Computed values

| Formula | Symmetry | System | Functional | Remark | Result |
|---|---|---|---|---|---|
| dissociation of adsorbed Al(CH3)F2 into adsorbed Al(CH3)F and F on Mo(111) | - | - | harmonic transition-state theory on RPBE//rev-vdW-DF2 | - | 200 °C forward rate constant, log10(k/s⁻¹) 5.5; 300 °C forward rate constant, log10(k/s⁻¹) 6.8; 400 °C forward rate constant, log10(k/s⁻¹) 7.8; log10 of the reverse rate constant in s⁻¹ at 300 °C, per site at unit coverages 9.8; log10 of the reactive uptake coefficient per gas-surface collision at T = 300 °C 0.0 |
| near-interface O vacancy in Al2O3/4H-SiC(0001) | - | 0.8 Å into the amorphous Al2O3 from interface 1, the Si face, (0001), of 4H-SiC against Al2O3, total charge +1, reaction: H in the O vacancy → the vacancy + H on a nearby anion | r²SCAN | one path at one site in one model; the products have a lower arrangement; not checked against measurements | backward barrier 0.10 eV; ΔE = E_final − E_initial 2.49 eV |
| InP (F-43m) with Be replacing 1.56% of the In atoms (3.1×10²⁰ cm⁻³) | - | neutral dopants in a periodic supercell, undoped r2SCAN+rVV10 lattice parameters | r²SCAN | not checked against measurements | Δ(E_VBM − EF) on switching on spin-orbit coupling for the pristine host in the rigid-band approximation (RBA) at the same p-type carrier density 0.025 eV |
| gaseous TeEt2⁻ | - | doublet, in loosely held pieces, anion of: diethyltellurium | ωB97X-D3(BJ) | the ion is at best metastable | Hirshfeld partial charge on tellurium -0.65 e; unpaired spin population on tellurium from Hirshfeld analysis 0.00 |
| dissociative electron attachment to gas-phase MoO2Cl(OH) yielding MoOCl(OH)⁻ + O | - | - | B2GP-PLYP-D3(BJ)//ωB97X-D3(BJ) | not checked against measurements | thermochemical onset at 0 K 4.96 eV |
| methylated a-SiO2 (SiOCH model) with 2.8 Si-CH3 and 1.4 OH per nm² | - | full inhibitor layer of butyl(dimethylamino)dimethylsilane (bound by SiMe2(nBu)(NMe2) + H* → SiC6H15* + C2H7N), 1.45 nm² slab cell, inhibitor loading 0.7 molecules/nm² | r2SCAN+rVV10 | another form might fill its gaps; one patch of a glass that a learned potential made; the slab may have a lower form | mean Si-O bond length to the surface 1.65 angstrom; average total Bader charge of the largest chemisorbed fragment of a molecule 0.88 e; Δμz of the cell relative to the uninhibited surface, with z along the outward normal and positive meaning positive end outward 0.13 e Å |
| hexagonal SiC | P63mc, #186 | (0001) I3 (T2) stacking fault, spacing between periodic images d = 50 Å | r²SCAN | not checked against measurements; a shift away from the gap comes only from the repetition | calculated bandgap narrowing -0.006 eV; valence band maximum relative to that of the perfect crystal 0.036 eV; conduction band offset relative to the perfect crystal (positive upward) 0.042 eV |
| reaction cod* + O* → cyclo[CCH2CH2CHCHCH2CH2CH]* + OH* on Ir(211) | - | cod: 1,5-cyclooctadiene | rev-vdW-DF2 | - | d(C–H) at the transition state for the bond being cleaved 1.41 angstrom; forming H-O bond distance at the TS 1.17 angstrom; imaginary frequency of the transition state (magnitude, rigid slab) 1310 cm^-1; q_ads(TS), net Bader charge -0.53 e; ZPE difference between transition state and initial state -0.15 eV |
| tetragonal V8O | P42/mnm, #136 | - | r2SCAN+rVV10//rev-vdW-DF2 | not checked against measurements; open d shells are described poorly without a U | heat of formation -0.56 eV atom⁻¹ |
| wurtzite ZnO | - | migration of the hafnium interstitial, path: the lowest for long-range travel within one plane, charge +4 | r²SCAN | not checked against measurements | diffusion energy barrier 1.96 eV; activation volume for migration (positive when the barrier increases with pressure) -0.5 Å3; dE_m/dε for in-plane biaxial strain, (001) plane (ε > 0 in tension) 102 meV/%; lower limit over orientations of the slope of hopping barrier versus tensile strain, uniaxial loading along [100] 3 meV/%; max. dE_m/dε over orientations (uniaxial stress ∥ [100], tensile ε > 0) 43 meV/% |
| F⁻ + CF3CHCH channel in DEA to gaseous CF3CH=CHF | - | parent molecule: (E)-1,3,3,3-tetrafluoropropene | ωB97M-V//ωB97X-D3(BJ) | not checked against measurements | thermochemical onset at 0 K 2.05 eV |
| YNi4Si | Cmmm | with the a axis shorter than b | r2SCAN + SOC + Boltzmann transport | the same calculation in r2SCAN missed its lab check | electron-phonon resistivity at 295 K along [100] 19.4 μΩ cm; phonon-limited electrical resistivity along b at 295 K 11.9 μΩ cm; c-axis phonon-limited resistivity at 295 K 15.1 μΩ cm; direction-averaged phonon-limited resistivity at 295 K 14.9 μΩ cm |